DFT results

Task: estimate the r2SCAN result for Hf2KN3 (I4/mmm, No. 139).
Answer: shear modulus 65 GPa and Young's modulus 172 GPa

Q: What does r2SCAN give for Fe4GeAs (P-62m, No. 189)?
A: The volume is 15.9 Å³ per atom.

Task: estimate the HSE06 result for TaIrO4 (Fdd2, No. 43).
Answer: computed least direct gap 2.36 eV, computed band gap with spin-orbit coupling 2.19 eV, density 10.74 g/cm³ and energy above competing phases 44 meV/atom

Q: What does a fit to the RPA's screening (on r2SCAN's bands) give for WHfSe4Cl2 (C2, No. 5)?
A: The inverse range of the screening is 1.26 Å⁻¹.

Task: estimate the r2SCAN+rVV10 result for Cd4BH4Br7 (P3m1, No. 156).
Answer: formation energy -0.69 eV per atom

Task: estimate the r2SCAN result for Hf2La2O7 pyrochlore.
Answer: computed least direct gap 4.84 eV

Task: estimate the HSE06+TS (on r2SCAN+rVV10's structures) result for AlO2H (P63mc, No. 186) (scheme: MBD-FI, parts: layers).
Answer: exfoliation energy in HSE06+TS 158.2 meV/Å²

Q: What does r2SCAN give for Ga6Co8Ni8CuLiO32 (P-4m2, No. 115)?
A: The formation energy is -1.49 eV per atom.

Q: What does r2SCAN give for Al2CaO4 (R-3m, No. 166)?
A: The shear modulus is 70 GPa and the Young's modulus is 182 GPa.

Q: What does r2SCANh give for NaCa7W8O31F (P1)?
A: The computed band gap is 4.99 eV.

Q: What does r2SCAN give for Ba4Sb2O (Pcca, No. 54)?
A: The density is 4.94 g/cm³, the energy above competing phases is 83 meV/atom and the cohesive energy is 4.01 eV/atom.

Task: estimate the r2SCAN result for the (109) Re2W4NbTa2 surface (I4/mmm, No. 139).
Answer: surface energy 3.37 J/m²

Task: estimate the r2SCAN+rVV10 result for Y2O2Se (I4/mmm, No. 139).
Answer: formation energy -3.42 eV per atom

Q: What does r2SCAN give for Cu2LaSr2O7 (I4/mmm, No. 139)?
A: The formation energy is -2.13 eV per atom.

Task: estimate the r2SCAN+rVV10 result for interstitial Ag in CdHg8PbTl2Rb4S16 (F222, No. 22).
Answer: binding energy of one added Ag atom -0.28 eV and volume that one added Ag atom takes up 28.1 Å³

Q: What does the study of doping limits (r2SCAN+rVV10, against HSE06's band edges) give for In2BaSe4 (Pnma, No. 62)?
A: The p-type doping limit above the valence-band top is 0.29 eV and the n-type doping limit below the conduction-band bottom is -0.43 eV.

Q: What does G0W0 with spin-orbit coupling give for CdKAs (Pnma, No. 62)?
A: The computed band gap is 0.28 eV.

Task: estimate the r2SCAN result for Pt2Ni7B8 (C2/m, No. 12).
Answer: bulk modulus 263 GPa

Q: What does r2SCAN+rVV10 give for the neutral Cl vacancy in NiPr3Cl3 (I4132, No. 214) (remark: 4f moments left out)?
A: The change of the net moment by a vacancy is 0.84 μB.

Q: What does r2SCAN give for SnAlLiSiN4 (Pc, No. 7)?
A: The formation energy is -0.97 eV per atom.

Task: estimate the r2SCAN+rVV10 result for IrPt4NiCu4Te11I4 (C2/m, No. 12).
Answer: formation energy -0.24 eV per atom

Q: What does r2SCAN give for Ga16Ni7Hf6 (Fm-3m, No. 225)?
A: The volume is 14.7 Å³ per atom.

Q: What does r2SCANh give for CaAg2V4O12 (P4/nbm)?
A: The formation energy is -2.34 eV per atom.

Q: What does derived from HSE06, and from the study of self-trapping (r2SCAN, with the carrier's self-interaction removed), with any spin-orbit correction give for Na2Ge2O5 (P21/c, No. 14)?
A: The computed band gap, with any spin-orbit shift, less the depth of the self-trapped hole's level is 2.63 eV.

Task: estimate the r2SCAN result for Ni12Hf3Sc (Im-3m, No. 229).
Answer: mean energy of a set of vacancies 1.97 eV

Q: What does r2SCAN give for Zr8Sc4N15 (C2/m, No. 12)?
A: The magnetic moment is 0.00 μB per atom.

Task: estimate the HSE06 result for LiKO (Pnma, No. 62).
Answer: magnetic moment 0.00 μB per atom

Task: estimate the r2SCAN result for Mg2NiIr2Si (Cmcm).
Answer: computed band gap 0.00 eV

Task: estimate the r2SCAN result for the (11-20) Mg2SrBa5Si4O16 surface (P3m1, No. 156).
Answer: surface energy 0.92 J/m²

Q: What does r2SCAN give for the (011) surface of Ac3SnS2 (Pmma)?
A: The work function is 2.96 eV.

Task: estimate the r2SCAN result for Cu3Co4Hf4Mg3Sb7 (Imm2, No. 44).
Answer: bulk modulus 113 GPa

Task: estimate the r2SCAN result for Bi23IrO36 (P1).
Answer: volume 16.2 Å³ per atom